Simulation summary

NH2-covered SiO2(101) in the α-cristobalite phase with an areal density of 4.9 NH2/nm², reaction NH2* + BuSH → SBu* + NH3 (BuSH = butanethiol), A = 1.63 nm², P = 10 Pa; transition-state theory on ωB97M-V//r2SCAN+rVV10 (remark: r2SCAN+rVV10 missed its lab check on sticking probabilities; a higher saddle may lie on the way; the slab has a lower form; the surface is metastable, as it has a lower form); Arrhenius activation energy for reaction from the adsorbed state (250 °C) 1.14 eV; log10 k_fwd (k_fwd in s⁻¹, adsorbed reactant) at 250 °C -0.2; log10(k_−1/s⁻¹) for the reverse step at 250 °C 10.6; log10 of the reactive uptake coefficient at 250 °C -11.8